Formula; Symmetry; Case; Theory; Result
RbAgSe; P63/mmc; -; DFT-r2SCAN; "calculated density 5.07 g/cm^3; cohesive energy 2.86 eV/atom"
BaCdO2; No. 62; -; DFT-PBE; "calculated density 6.71 g/cm^3; decomposition energy (negative if stable) -38 meV per atom; cohesive energy 4.04 eV/atom"
KFeTe2; No. 119; -; DFT-r2SCAN; formation enthalpy -0.56 eV/atom
(C4H7N)2(Br2); No. 2; -; r²SCAN+D4; net magnetization 0.00 μ_B/atom
CuSbOS; Pmn21; -; DFT-HSE06; "calculated direct band gap 1.90 eV; calculated density 6.12 g/cm^3; decomposition energy (negative if stable) 95 meV per atom"
CaMnZnSb2; No. 164; -; DFT-r2SCAN; r2SCAN saturation magnetization μ_0M_s 0.00 T
LaMoN3; R3c; -; r²SCANh; calculated E_g 2.04 eV
CsVF3; No. 194; -; r²SCAN+U+rVV10; "calculated density 4.53 g/cm^3; decomposition energy (negative if stable) 47 meV per atom"
SrCu2S2; No. 139; -; HSEsol; net magnetization 0.00 μ_B/atom
CrVO4-type thallium(III) phosphate; -; temperature: 300; Boltzmann equation in PET-MAD, on a structure that the potential relaxed and DFT didn't; "fractional contribution of the wave-like channel to κ_ph at T = 300 K from the BTE using a machine-learning potential (MLP) 8 %; Γ_4ph/Γ_total of heat-carrying modes (300 K, BTE, ML potential) 16 %; MLIP-BTE mean free path Λ_50 at 50% thermal conductivity accumulation at 300 K 10.5 nm"
AcCdTl; No. 189; -; DFT-PBE; net magnetization 0.00 μ_B/atom
LiTaIrAl; No. 216; -; DFT-PBE; formation enthalpy -0.68 eV/atom
NbVSi4; No. 181; -; DFT-r2SCAN; bulk modulus B 183 GPa
NbNiB; No. 63; -; DFT-PBE; "calculated density 7.98 g/cm^3; decomposition energy (negative if stable) -3 meV per atom; cohesive energy 6.59 eV/atom; density of states at the Fermi energy 0.46 per eV per atom"
Sr2CrIrO6; No. 87; -; DFT-r2SCAN; formation enthalpy -2.27 eV/atom
Na2OsTaO6; No. 14; -; DFT-r2SCAN; magnetic energy difference ΔE = E_other − E_FM (lowest-energy other order) -272.9 meV per magnetic atom
LaNi2Sn2; No. 11; NSP calculation; DFT-r2SCAN; formation enthalpy -0.58 eV/atom
MnCrO4; P21/c; -; DFT-HSE06; calculated E_g 1.58 eV
K2CoS2; Ibam; -; DFT-r2SCAN; "calculated density 2.61 g/cm^3; decomposition energy (negative if stable) -37 meV per atom; cohesive energy 3.53 eV/atom"
shandite-type Pd3Pb2S2; -; -; DFT-r2SCAN; formation enthalpy -0.48 eV/atom
CaV2N2; No. 166; -; DFT-r2SCAN; "largest atomic magnetic moment 0.77 μ_B; μ_0M_s 0.00 T; magnitude of the spin polarization at the Fermi level 0.0 %; magnetic energy difference ΔE = E_other − E_FM (lowest-energy other order) -5 meV per magnetic atom"
Y2Ir3Si5; Cmc21; -; DFT-r2SCAN; net magnetization 0.00 μ_B/atom
chlorine monoxide; No. 2; -; r²SCAN+D4; calculated density 2.17 g/cm^3
Ag2Cd(CN)4; No. 10; -; DFT-r2SCAN; "calculated density 3.61 g/cm^3; decomposition energy (negative if stable) 427 meV per atom; cohesive energy 4.72 eV/atom"
DyOCl; R-3m; -; r²SCAN+rVV10; cell volume per atom 19.0 Å³/atom
lithium thiogallate; No. 122; ion: Li, by: vacancy, directions: 1; r²SCAN+rVV10 (on a learned potential's structures, which DFT didn't relax again where its forces were small, with any size correction from that potential's own relaxations); Li vacancy migration barrier 0.44 eV
NaPb2IF4; No. 99; -; HSE06+D3; cell volume per atom 19.9 Å³/atom
KLi2BO3; No. 62; -; DFT-r2SCAN; formation enthalpy -2.33 eV/atom
K2CdSiTe4; No. 121; -; DFT-HSE06; calculated E_g 1.74 eV
Li2Te; P63/mmc; -; DFT-HSE06; calculated E_g 2.79 eV
CuFe2O2F4; No. 14; -; r²SCAN+rVV10; formation enthalpy -2.04 eV/atom
Cs2BiInF6; No. 225; -; DFT-HSE06; calculated E_g 2.89 eV